Simulation summary

compound; space group; case; theory; result
magnesite (MgCO₃); R3̄c; Ni at an interstitial site; the study of a defect (r2SCAN, against HSE06's band edges); "defect's formation energy in mid-gap, under the growth that favours it 4.43 eV; mid-gap cost of interstitial Ni from its element 4.43 eV"
enargite-type Cu₃PSe₄; -; -; HSE; magnetic moment 0.0 μB per atom